Calculations on C21H14N2O2 in P-1, triclinic with r2SCAN+rVV10 yield an energy above the convex hull of 289 meV atom⁻¹, a cohesive energy (E_coh) of 5.37 eV/atom and a crystal density of 1.45 g/cc. Calculations on Sr2AlV11O22 in Amm2, orthorhombic with r2SCAN+U yield an electron effective mass along the b axis of 3.7 m_e and an electron mass parallel to the c-axis of 32 m_e. With r2SCAN+rVV10, we obtain for Pd3AuTe8 in C2/m, monoclinic a reflectance (λ = 450 nm) of 75 %, a reflectance (λ = 550 nm) of 80 %, a reflectance (λ = 633 nm) of 81 % and a reflectance (λ = 650 nm) of 81 %. Calculations on Ca2NiIrO6 in C2/m, monoclinic with r2SCAN+U yield a B0 of 155 GPa. With r2SCAN+U shifted to the HSE06 gap, we obtain for Ca2NbWO6 in P21/c, monoclinic a calculated onset–gap separation (E_onset − E_gap) of 0.47 eV, an absorption threshold for vertical transitions at α = 10 μm⁻¹ of 1.77 eV, a direct absorption coefficient at 589 nm of 55 per μm and an ideal solar cell efficiency for a 0.5 μm thick absorber with direct absorption only of 18.5 %. With r2SCAN, we obtain for CoAsTe in P21/c, monoclinic a bare plasma frequency ωpl of 1.23 eV, a square root of the mean-square Fermi velocity of 2.93 ×10⁵ m/s, a ρλ of 103 ×10⁻¹⁶ Ω m², a minimum plasma energy ħω_p of 1.06 eV, a maximum plasma energy ħω_p of 1.39 eV and an electrical resistivity times electron mean free path (ρ·λ) for transport along the best axis of 90.2 ×10⁻¹⁶ Ω m². With r2SCAN, we obtain for MnNi6Ir in P4/mmm a calculated band gap of 0.00 eV. Calculations on MoCrAl in I4mm, tetragonal with r2SCAN yield a Re(ε) at 633 nm of 16 and an imaginary permittivity ε″ at 633 nm of 29.